Compound & Space group & System & Functional & Remark & E$_{form}$ [eV atom⁻¹] \\
\hline
B$_{2}$NAs & Amm2, orthorhombic & - & r2SCAN+D3(BJ) & - & 0.07 \\
1T-IrTe$_{2}$ & - & - & PBE+D3(BJ) & - & -0.26 \\
PbCdTe2 & P3m1 & - & GGA-PBE & - & -0.32 \\
MoNb$_{5}$N$_{6}$ & P$\bar{6}$m2, hexagonal & - & PET-OMat-S (machine-learned potential) & - & -0.92 \\
MnZr$_{2}$MoB$_{8}$ & Pmmm, orthorhombic & - & AM05 & doubtful: it includes the strain energy of another functional's geometry & -0.72 \\
ordered Ga$_{0.5}$Al$_{0.5}$N & F$\bar{4}$3m, cubic & - & PET-OMAD-S (machine-learned potential) & - & -1.04 \\
CsTlNb$_{2}$O$_{7}$ & P4/mmm, tetragonal & - & GGA-PBE & doubtful: it includes the strain energy of another functional's geometry & -2.02 \\
L12 MgAg3 & Pm-3m & - & SCAN & doubtful: it includes the strain energy of another functional's geometry & -0.15 \\
AlBNP & P3m1, trigonal & - & r²SCAN & - & -0.87 \\
MoSiC$_{2}$ & P6$_{3}$mc, hexagonal & - & optB88-vdW & doubtful: it includes the strain energy of another functional's geometry & 0.22 \\
WMoTe4 & P-6m2 & - & rev-vdW-DF2 & - & -0.15 \\
KB2C6 & Amm2 & - & r²SCAN & doubtful: it includes the strain energy of another functional's geometry & -0.09 \\
SrNi$_{2}$Ta$_{2}$O$_{9}$ & Cmc2$_{1}$, orthorhombic & - & PBE+U & - & -2.46 \\
MnOsSn & P6$_{3}$/mmc, hexagonal & - & GGA-PBE & doubtful: it includes the strain energy of another functional's geometry & 0.36 \\
Ru$_{3}$Si & Fm$\bar{3}$m, cubic & - & GGA-PBEsol & - & 0.03 \\
ordered Hg$_{1.5}$Zn$_{1.5}$P$_{2}$ & P$\bar{4}$3m, cubic & - & GGA-PBE & - & 0.25 \\
Mn$_{5}$Co$_{3}$N$_{2}$ & Pmm2, orthorhombic & - & LDA & doubtful & -0.21 \\
SeS$_{2}$ & C2, monoclinic & C2-ordered, unlike-pair fraction 33% & r2SCAN+rVV10+SOC & doubtful: it includes the strain energy of another functional's geometry & -0.03 \\
AuCu$_{3}$In$_{2}$ & P$\bar{6}$m2, hexagonal & - & r²SCAN & doubtful: it includes the strain energy of another functional's geometry & 0.04 \\
V$_{6}$PN$_{2}$ & P$\bar{3}$1m, trigonal & P$\bar{3}$1m-ordered, unlike-pair fraction 33% & GGA-PBE & - & -0.72 \\
BC2N & Pmm2 & - & GGA-PBEsol & - & -0.26 \\
NbWCo$_{6}$ & P$\bar{6}$m2, hexagonal & - & GGA-PBEsol & doubtful & -0.19 \\
ordered PtSe$_{1.25}$Te$_{0.75}$ & P3m1, trigonal & - & rev-vdW-DF2 & - & -0.35 \\
InGe$_{2}$SbTe$_{5}$ & P3m1, trigonal & - & r2SCAN+rVV10 & - & -0.15 \\